spin-polarised G0W0@HSE06 run on NaCrO₂ (I4̄, No. 82), start: HSE06 finished: onset of empty d states above EC in HSE06-based G0W0 = 0.00 eV